Computed values

With HSE06+D3(BJ), we obtain for Lu substituting for Ta (site 1 of 2) in 6R-TaS2 (R3m) (1 in 8) a substitution energy of -1.34 eV.
With DFT (r2SCAN), we obtain for a substitutional Co impurity at the Rh site (Co_Rh) (14-fold site) in Rh3NiAl4 (P4/mmm) (1 in 12) a substitution energy of 1.40 eV.